Calculated properties

| Formula | Symmetry | Theory | Remark | Alloy formation energy referenced to the Fm-3m phases of platinum and iridium [meV/atom] |
|---|---|---|---|---|
| IrPt | No. 123 | r²SCAN | doubtful: it includes the strain energy of another functional's geometry | 117.5 |